Calculated properties

When the reaction Si(GeH3)Cl3⁺(g) → SiCl3⁺(g) + GeH3(g) is calculated with ωB97M-V//ωB97X-D3(BJ) (remark: not checked against measurements), the dissociation energy at 0 K is 1.33 eV.